Computed values

According to r2SCAN, cubic UV₂Al₂₀ (space group Fd3̄m) has an average Bader volume of U of 22.4 Å^3, an average Bader volume of V of 15.2 Å^3 and an average Bader volume of Al of 15.9 Å^3.
At the r²SCAN+rVV10 level, tetragonal CmOBr (space group P4/nmm) shows a nearest-neighbour distance d(Cm–O) of 2.31 angstrom and a nearest-neighbour distance d(Cm–Br) of 3.19 angstrom.
According to r²SCAN+U, monoclinic Ca₂NiVO₆ (space group P2₁/m) has a number of 3d electrons per nickel atom in filled states of 8.0, a DOS-weighted average of E − E_F over occupied Ni 3d states of -3.44 eV, a number of 3d electrons per vanadium atom in filled states of 2.9, a DOS-weighted average of E − E_F over occupied V 3d states of -4.21 eV, a number of 2p electrons per oxygen atom in filled states of 5.0 and a DOS-weighted average of E − E_F over occupied O 2p states of -2.74 eV.
At the r2SCAN level, rhombohedral BaZn₂Ga (space group R3̄m) shows an intraband plasma frequency of 4.92 eV, a √⟨v_F²⟩ of 5.74 ×10⁵ m/s, a ρ_0λ product of 13.2 ×10⁻¹⁶ Ω m², a smallest intraband plasma frequency of 3.34 eV, a maximum plasma energy ħω_p of 5.54 eV and a best-axis ρλ of 11.0 ×10⁻¹⁶ Ω m².
At the r2SCAN level, rhombohedral Pd₃AgSb₈ (space group R3̄) shows a PDOS(E_F) of palladium 4d orbitals per eV per atom of Pd of 0.17, a PDOS(E_F) of silver 4d orbitals per eV per atom of Ag of 0.11, a PDOS(E_F) of antimony 5s orbitals per eV per atom of Sb of 0.049 and a PDOS(E_F) of antimony 5p orbitals per eV per atom of Sb of 0.36.
At the r²SCAN+U level, monoclinic LiPaMoO₄ (space group C2/m) shows a hole effective mass along the c axis of 3.3 m_0, an effective hole mass m_h along the reciprocal axis a* of 14 m_0 and an effective hole mass parallel to b of 32 m_0.
At the r2SCAN level, monoclinic Pt₅Ge (space group C2/m) shows an imaginary part of the interband dielectric function at 0.5 eV of 98, an imaginary part of the interband dielectric function at 0.75 eV of 74, an imaginary part of the interband dielectric function at 1 eV of 61, an imaginary part of the interband dielectric function at 1.25 eV of 51, an imaginary part of the interband dielectric function at 1.5 eV of 41 and an imaginary part of the interband dielectric function at 2 eV of 25.
According to r2SCAN, tetragonal LaCu₉Zn₂ (space group I4₁/amd) has an unscreened Drude ħω_p of 3.96 eV, a lowest principal unscreened plasma frequency of 3.61 eV, a lowest plasmon energy of 11.78 eV, a −ε′/ε″ (633 nm) of 1.5, an α_s (opaque sample) of 25 % and a VLT (10 nm film) of 38 %.